DFT results

Q: What does r²SCAN give for Mg4RhPtGe2 in P-6m2, #187?
A: The minimum platinum–germanium bond distance d_min is 2.49 Å, the minimum rhodium–germanium bond distance d_min is 2.49 Å, the closest Mg–Mg contact distance is 2.81 Å and the minimum magnesium–rhodium bond distance d_min is 2.85 Å.

Task: estimate the r²SCAN result for K2TiO2Se in C2/c, #15.
Answer: minimum titanium–oxygen bond distance d_min 1.85 Å, minimum titanium–selenium bond distance d_min 2.45 Å and minimum potassium–oxygen bond distance d_min 2.77 Å

Task: estimate the r2SCAN+U result for Sr2Co2O5 in Pm.
Answer: minimum cobalt–oxygen bond distance d_min 1.78 Å and minimum strontium–oxygen bond distance d_min 2.41 Å

Task: estimate the r²SCAN result for Tb2Nb3Ge4 in Pnma, #62.
Answer: closest Ge–Ge contact distance 2.61 Å, minimum niobium–germanium bond distance d_min 2.63 Å and minimum terbium–germanium bond distance d_min 2.86 Å

Q: What does r²SCAN give for W3CrB3 in Cmcm, #63?
A: The closest B–B contact distance is 1.86 Å, the minimum chromium–boron bond distance d_min is 2.13 Å and the minimum tungsten–boron bond distance d_min is 2.31 Å.

Q: What does r²SCAN give for Y5MgCu4 in P4/mmm?
A: The minimum yttrium–copper bond distance d_min is 2.96 Å and the minimum yttrium–magnesium bond distance d_min is 3.38 Å.

Task: estimate the r²SCAN result for Pd5Pt6In in Immm.
Answer: minimum palladium–indium bond distance d_min 2.76 Å, closest Pt–Pt contact distance 2.76 Å and minimum palladium–platinum bond distance d_min 2.77 Å

Task: estimate the r²SCAN result for Zr2Au2Zn15 in R-3m, #166.
Answer: closest Zn–Zn contact distance 2.46 Å, minimum gold–zinc bond distance d_min 2.63 Å and minimum zirconium–gold bond distance d_min 2.97 Å

Q: What does r²SCAN give for BaSr3Ca2 in P4/mmm, #123?
A: The minimum strontium–calcium bond distance d_min is 4.02 Å and the minimum barium–strontium bond distance d_min is 4.26 Å.

Task: estimate the r²SCAN result for NiCu3Ga2 in C2/m, #12.
Answer: minimum nickel–gallium bond distance d_min 2.47 Å and minimum copper–gallium bond distance d_min 2.48 Å

Q: What does r²SCAN give for Rb3Li2F6 in Fmmm?
A: The minimum lithium–fluorine bond distance d_min is 1.86 Å and the minimum rubidium–fluorine bond distance d_min is 2.72 Å.

Q: What does r2SCAN+U+rVV10 give for K2TlTiCl6 in P-1, #2?
A: The minimum titanium–chlorine bond distance d_min is 2.39 Å, the minimum thallium–chlorine bond distance d_min is 3.07 Å and the minimum potassium–chlorine bond distance d_min is 3.10 Å.

Q: What does r²SCAN give for LaFe2Ga2C in P4/mmm, #123?
A: The minimum iron–carbon bond distance d_min is 2.01 Å, the minimum iron–gallium bond distance d_min is 2.50 Å and the minimum lanthanum–carbon bond distance d_min is 2.82 Å.

Q: What does r²SCAN give for LaGa2 in P6/mmm?
A: The closest Ga–Ga contact distance is 2.48 Å and the minimum lanthanum–gallium bond distance d_min is 3.35 Å.

Q: What does r²SCAN give for Ca2NiGa2 in C2/m, #12?
A: The minimum nickel–gallium bond distance d_min is 2.39 Å and the minimum calcium–gallium bond distance d_min is 3.05 Å.

Q: What does r²SCAN give for SrCa5Mg2 in Immm, #71?
A: The minimum calcium–magnesium bond distance d_min is 3.52 Å and the minimum strontium–magnesium bond distance d_min is 3.97 Å.

Q: What does r²SCAN give for ZrIn in P4/mmm, #123?
A: The minimum zirconium–indium bond distance d_min is 3.14 Å.

Q: What does r²SCAN give for DyCo2B2 in I4/mmm?
A: The minimum cobalt–boron bond distance d_min is 1.98 Å and the minimum dysprosium–boron bond distance d_min is 2.88 Å.

Task: estimate the r²SCAN result for SrZn5 in Pnma.
Answer: closest Zn–Zn contact distance 2.53 Å and minimum strontium–zinc bond distance d_min 3.28 Å

Task: estimate the r²SCAN result for MoFeNi6 in P4/mmm.
Answer: minimum iron–nickel bond distance d_min 2.50 Å, closest Ni–Ni contact distance 2.50 Å and minimum molybdenum–nickel bond distance d_min 2.51 Å

Q: What does r²SCAN give for NiZnSn in P4/nmm, #129?
A: The minimum nickel–zinc bond distance d_min is 2.52 Å and the minimum nickel–tin bond distance d_min is 2.64 Å.

Task: estimate the r²SCAN result for CsUNbO6 in P21/c, #14.
Answer: minimum niobium–oxygen bond distance d_min 1.75 Å, minimum uranium–oxygen bond distance d_min 1.80 Å and minimum cesium–oxygen bond distance d_min 3.09 Å

Task: estimate the r2SCAN+rVV10 result for CsAuSiSe3 in C2/m.
Answer: minimum silicon–selenium bond distance d_min 2.26 Å, minimum gold–selenium bond distance d_min 2.42 Å and minimum cesium–selenium bond distance d_min 3.74 Å

Q: What does r2SCAN+rVV10 give for RbGdMnSe3 in Cmcm, #63?
A: The minimum manganese–selenium bond distance d_min is 2.48 Å, the minimum gadolinium–selenium bond distance d_min is 2.90 Å and the minimum rubidium–selenium bond distance d_min is 3.45 Å.

Task: estimate the r²SCAN result for CaAg2Zn in Cmcm.
Answer: minimum silver–zinc bond distance d_min 2.55 Å and minimum calcium–silver bond distance d_min 3.22 Å

Task: estimate the r²SCAN result for NbVNi6 in Pmm2, #25.
Answer: closest Ni–Ni contact distance 2.42 Å, minimum vanadium–nickel bond distance d_min 2.49 Å and minimum niobium–nickel bond distance d_min 2.50 Å

Task: estimate the r²SCAN result for HfTiPd4 in C2/m, #12.
Answer: minimum hafnium–palladium bond distance d_min 2.73 Å and minimum titanium–palladium bond distance d_min 2.73 Å

Q: What does r2SCAN+rVV10 give for RbHgInI4 in C2/m?
A: The minimum indium–iodine bond distance d_min is 2.72 Å, the closest Hg–Hg contact distance is 3.30 Å and the minimum rubidium–iodine bond distance d_min is 3.65 Å.

Q: What does r²SCAN give for Ba3PuRe2N8 in P-3m1, #164?
A: The minimum rhenium–nitrogen bond distance d_min is 1.75 Å, the minimum plutonium–nitrogen bond distance d_min is 2.30 Å and the minimum barium–nitrogen bond distance d_min is 2.58 Å.

Q: What does r2SCAN+U+rVV10 give for K3MnCl6 in P21/c, #14?
A: The minimum manganese–chlorine bond distance d_min is 2.31 Å and the minimum potassium–chlorine bond distance d_min is 2.97 Å.

Task: estimate the r2SCAN+rVV10 result for Ba6RhBi2 in P21/c, #14.
Answer: minimum barium–rhodium bond distance d_min 2.94 Å and minimum barium–bismuth bond distance d_min 3.55 Å

Task: estimate the r²SCAN result for Ti13Rh8Al9 in R3m, #160.
Answer: minimum rhodium–aluminum bond distance d_min 2.49 Å and minimum titanium–rhodium bond distance d_min 2.53 Å